DFT results

We ran GFN1-xTB (tight binding) on NiAs-type AlAs (space group P63/mmc) (+2.4% biaxial strain in the (0001) plane, other dimensions held) (remark: doubtful: it relaxed to a cell whose proportions differ from the given one's by over 8%) and found that its lowest optical phonon at the zone centre (negative if imaginary) is 110.4 cm⁻¹.